Computed values

crystal	system	theory	remark	result
carbon on the oxygen site with added hydrogen near the interface of a-HfO2 on a-InGaZnO4	a-InGaZnO4 side of interface 2, d = 3.7 Å	DFT-HSE06	one site in one model; the glass itself may hold the carrier; the passivant doesn't stay bonded at the defect; includes a wider rearrangement of the stack; its depth differs with its charge; this method missed its lab check	(+7/+5) charge transition level above the VBM of amorphous InGaZnO4 2.51 eV
O vacancy whose neighbors include 2 N in place of 2 O, near the interface of a-SiO2 on a-InGaZnO4	a-InGaZnO4 side of interface 1, d = 1.3 Å	TASK	one site in one model; one charge is only metastable; the glass itself may hold the carrier; includes a wider rearrangement of the stack; the same calculation in HSE06 missed its lab check	(0/-1) charge transition level above the VBM of amorphous InGaZnO4 3.23 eV; (0/-2) charge transition level above the VBM of amorphous InGaZnO4 2.88 eV
vacant O site with NH introduced, near the interface of amorphous Al2O3 on amorphous InGaZnO4	a-InGaZnO4 side of interface 1, d = 0.2 Å	HISS	one site in one model; the passivant doesn't stay bonded at the defect; the defect moves or rebonds away from this site; includes a wider rearrangement of the stack; an unsure charge correction; the same calculation in HSE06 missed its lab check	(+5/+3) charge transition level above the VBM of amorphous InGaZnO4 2.05 eV; (+3/0) charge transition level above the VBM of amorphous InGaZnO4 2.38 eV